Calculated properties

LaCl₃ (bulk) [P63/m], etch reaction LaCl3(s) + SMe2(g) → LaCl3(SMe2)(g) by rev-vdW-DF2//r2SCAN+rVV10 (remark: only r2SCAN+rVV10 has a lab check's verdict) -> net reaction energy per atom removed 2.14 eV